Simulation summary

| Formula | Space group | Functional | Remark | Result |
|---|---|---|---|---|
| HfVSi | P4/nmm | LAK | - | formation enthalpy -0.76 eV/atom |
| Lu2S3 | Pnma | r2SCAN+D3(BJ) | - | hole effective mass (harmonic mean over directions) 0.538 m_e |
| Co2Ag3Ru3 | Amm2, #38 | PBEsol | - | volume per atom 13.8 Å³ per atom |
| LaHf | Pm-3m, #221 | PBEsol | doubtful | near-Fermi-level density of states (DOS, window half-width ≈ 0.2 eV) 1.321 states/eV per atom; ⟨vF⟩ 3.113 10⁵ m/s |